{"compound": "Y5Al2Te2", "space_group": "Cmce", "method": "Meep, on r2SCAN", "365 nm extinction ratio as a wire-grid polarizer [dB]": 17.8, "wire grid polarizer transmission (365 nm) [%]": 67}
{"compound": "LuIn2Sn", "space_group": "P4/mmm, #123", "method": "Meep, on r2SCAN", "365 nm extinction ratio as a wire-grid polarizer [dB]": 26.6, "wire grid polarizer transmission (365 nm) [%]": 70}
{"compound": "LaZnSbO", "space_group": "P4/nmm", "system": "gap: G0W0, wavelength: 365, period: 100, width: 30, height: 150", "method": "Meep, on r2SCAN with the gap of G0W0 from r2SCAN", "365 nm extinction ratio as a wire-grid polarizer [dB]": 35.8, "wire grid polarizer transmission (365 nm) [%]": 51}
{"compound": "Pd5AlSb", "space_group": "P4/mmm, #123", "method": "Meep, on r2SCAN", "365 nm extinction ratio as a wire-grid polarizer [dB]": 22.3, "wire grid polarizer transmission (365 nm) [%]": 66}
{"compound": "Sc3Si5", "space_group": "P-62m, #189", "method": "Meep, on r2SCAN+rVV10", "365 nm extinction ratio as a wire-grid polarizer [dB]": 32.6, "wire grid polarizer transmission (365 nm) [%]": 69}
{"compound": "ErMn3Fe3Sn6", "space_group": "P6mm, #183", "method": "Meep, on r2SCAN", "365 nm extinction ratio as a wire-grid polarizer [dB]": 31.9, "wire grid polarizer transmission (365 nm) [%]": 65}
{"compound": "BaLaMgRuO6", "space_group": "I-4", "system": "gap: G0W0, wavelength: 365, period: 100, width: 30, height: 150", "method": "Meep, on r2SCAN with the gap of VASP's G0W0 from r2SCAN", "365 nm extinction ratio as a wire-grid polarizer [dB]": 3.7, "wire grid polarizer transmission (365 nm) [%]": 89}
{"compound": "CuCrTeO6", "space_group": "P42nm, #102", "method": "Meep, on r2SCAN+U", "365 nm extinction ratio as a wire-grid polarizer [dB]": 6.5, "wire grid polarizer transmission (365 nm) [%]": 80}
{"compound": "inverse trirutile Cr2WO6", "system": "gap: G0W0, wavelength: 365, period: 100, width: 30, height: 150", "method": "Meep, on r2SCAN+U with the gap of VASP's G0W0 from r2SCAN", "365 nm extinction ratio as a wire-grid polarizer [dB]": 11.5, "wire grid polarizer transmission (365 nm) [%]": 78}
{"compound": "Ba12Ir2Au5", "space_group": "Pm", "system": "gap: HSE06, wavelength: 365, period: 100, width: 30, height: 150", "method": "Meep, on r2SCAN", "365 nm extinction ratio as a wire-grid polarizer [dB]": 12.6, "wire grid polarizer transmission (365 nm) [%]": 58}
{"compound": "Fe3Ir8", "space_group": "C2/m, #12", "method": "Meep, on r2SCAN", "365 nm extinction ratio as a wire-grid polarizer [dB]": 34.4, "wire grid polarizer transmission (365 nm) [%]": 73}
{"compound": "In3GaSb4", "space_group": "I-42m, #121", "method": "Meep, on r2SCAN+rVV10 with the gap of HSE06", "365 nm extinction ratio as a wire-grid polarizer [dB]": 37.2, "wire grid polarizer transmission (365 nm) [%]": 60}
{"compound": "Ti6Sn2As", "space_group": "P-62m, #189", "method": "Meep, on r2SCAN", "365 nm extinction ratio as a wire-grid polarizer [dB]": 23.1, "wire grid polarizer transmission (365 nm) [%]": 65}
{"compound": "HfMnGe", "space_group": "P-62m", "method": "Meep, on r2SCAN", "365 nm extinction ratio as a wire-grid polarizer [dB]": 29.4, "wire grid polarizer transmission (365 nm) [%]": 65}
{"compound": "Mg4CuIn3", "space_group": "P4/mmm, #123", "system": "gap: HSE06, wavelength: 365, period: 100, width: 30, height: 150", "method": "an index that was given by hand", "remark": "with an index that was given by hand", "365 nm extinction ratio as a wire-grid polarizer [dB]": 21.6, "wire grid polarizer transmission (365 nm) [%]": 79, "365 nm refractive index (RI) of the film": 0.55, "extinction coefficient κ of the film at a wavelength of 365 nm": 3.21}
{"compound": "TiSe5", "space_group": "Cmcm, #63", "method": "Meep, on r2SCAN", "365 nm extinction ratio as a wire-grid polarizer [dB]": 28.7, "wire grid polarizer transmission (365 nm) [%]": 65}